Calculated properties

We ran DFT (PBEsol) on tetragonal NiRuSi2Zr [I-4m2] and found that its volume is 14.3 Å³/atom.

When orthorhombic B2Co3Fe [Fmm2] is calculated with DFT (r2SCAN), the volume is 8.7 Å³/atom.